- Mg2SiGeO6 [C2/m, monoclinic]: HSE06 mean distance from Mg to its 8 nearest neighbours 2.213 Å